At the GW (G₀W₀@PBE) level, InGa4P5 (I-4) shows a calculated smallest direct gap of 2.345 eV.
According to PBE+D3(BJ), SiGe3N4O2 (P1) has a calculated band-gap energy of 3.1 eV.
At the GGA-PBEsol level, tin silicide (SnSi5) (I-4m2) (uniaxially strained by -1.2% along [100]) shows a V/N of 22 Å^3/atom.
At the GGA-PBE level, potassium bismuth zirconium oxide (KBiZr2O6) (Pmm2) (remark: doubtful) shows a me* of 1.34 m_e.
According to GGA-PBEsol, strontium magnesium bromide (SrMgBr4) (P4/mmm) (remark: doubtful; without LO-TO splitting) has an ω_max(Γ) of 321 cm⁻¹.
At the GGA-PBE level, hafnium titanium niobium nitride (Hf2TiNb2N5) (Immm) (remark: doubtful: it includes the strain energy of another functional's geometry) shows an E_form of -1.4 eV/atom.
According to SevenNet-l3i5 (machine-learned potential), Pb2SnTiO6 (P4mm) (remark: without LO-TO splitting) has an ω_max(Γ) of 816 cm⁻¹.
At the GFN1-xTB (tight binding) level, Mo3WS5Se3 (P3m1) (+0.8% biaxial strain in the (0001) plane) (remark: doubtful: it relaxed to a cell whose proportions differ from the given one's by over 8%) shows a V/N of 18 Å^3/atom.
According to LDA, hexagonal GeSb4Te7 (P-3m1) (-0.5% uniaxial strain along [0001]) (remark: doubtful: the gap is so narrow that the bands may be crossed or inverted) has a calculated smallest direct gap of 0.077 eV.
At the rev-vdW-DF2 level, indium scandium nitride (InScN2) (P3m1) (uniaxially strained by -1% along [1-100]) shows a me* of 0.20 m_e.
At the GGA-PBE level, silica (SiO2) (C2/c) (-2.25% equibiaxial strain in (001)) (remark: doubtful) shows a directionally averaged hole effective mass (harmonic mean) of 2.712 m_e.
At the LDA level, barium calcium tin oxide (BaCaSn2O6) (P4/mmm) shows an E_form of -2.5 eV/atom.
According to BLYP, lanthanum scandium aluminum oxide (La2ScAlO6) (R-3) (+1.6% equibiaxial strain in (0001), other strain components zero) has a calculated smallest direct gap of 4.263 eV.
At the PET-MAD-S 1.6 (machine-learned potential) level, WC-type tantalum carbide (P-6m2) shows an E_form of -0.3 eV/atom. When TaC (Fm-3m) is measured, the formation enthalpy is -144.7 kJ/mol (298 K).
According to LDA, α-lithium aluminate (R-3m) has a lattice parameter a of 2.779 Å, a c-axis length of 13.97 Å, a calculated density of 3.516 g/cm^3, a mean NN distance of 1.942 Å, a shortest center-to-vertex distance in the Li coordination polyhedron of 2.073 Å and a maximum first-shell Li–neighbour separation r_max of 2.073 Å. When it is measured, a = 2.801, c = 14.214 Å (α, NaHF2 type) and the density is 3.4 g/cm³ (α, theoretical density).
According to GGA-PBEsol, Cr3Te2Se (P-6m2) (fixed V3Te2Se cell) has a mean NN distance of 2.628 Å and a mean distance between the Cr site and its first-shell neighbors of 2.657 Å.
According to GGA-PBEsol, CaF2-type PtGa2 has a mean NN distance of 2.564 Å, a lattice parameter a of 5.920 Å and an average Ga-site bond length (4 nearest neighbors) of 2.564 Å. Experimentally, PtGa2 (Fm-3m) has a = 5.911 Å (fluorite).
According to PET-OMAD-S (machine-learned potential), Ga4TeSeS2 (Fmm2) (uniaxially strained by -1% along [001]) has a V/N of 23 Å^3/atom.
According to GGA-PBEsol, wurtzite AlAs (P63mc) (+3% biaxial strain in the (0001) plane) (remark: doubtful) has a static dielectric constant κ of 12. Experimentally, unstrained AlAs (zincblende, F-43m) has a static permittivity of 10.
At the LDA level, Co2GeSi (P21) (remark: doubtful: it includes the strain energy of another functional's geometry) shows an E_form of -0.5 eV/atom.
At the r²SCAN level, hexagonal tungsten trioxide (P6/mmm) (1.5 GPa) shows a me* of 0.28 m_e. Experiment gives WO3 (P21/c) at ambient pressure an electron mass of 0.9 m_e (298 K, approximate value).
At the rev-vdW-DF2 level, PbGeBiAs (R3m) (+0.75% equibiaxial strain in (10-10)) shows a D(E) averaged from about 0.2 eV below to about 0.2 eV above EF of 0.372 states/eV per atom, a mean carrier speed at the Fermi energy of 9.410 10⁵ m/s, an E(ε) − E(0) of 0.793 meV atom⁻¹ and a half-trace of the in-plane stress tensor (compression negative) of 0.658 GPa.
At the MACE-MPA-0 (machine-learned potential) level, Sn3GeO8 (I-42m) shows a V/N of 11 Å^3/atom.
According to GGA-PBEsol, hafnium niobium nitride (HfNb3N4) (Pmm2) (+0.75% equibiaxial strain in (010)) has a D(E) averaged from about 0.2 eV below to about 0.2 eV above EF of 0.351 states/eV per atom, an E(ε) − E(0) of 2.386 meV atom⁻¹ and a half-trace of the in-plane stress tensor (compression negative) of 5.084 GPa.